Simulation summary

We ran DFT-LDA on Be3CdS3Se (#25) (uniaxially strained by -1.5% along [100]) (remark: without LO-TO splitting) and found that its ω_max(Γ) is 630 cm⁻¹.
When EuLaZn3In (P3m1) is calculated with MACE-MPA-0 (machine-learned potential) (remark: without LO-TO splitting), the ω_max(Γ) is 154 cm⁻¹.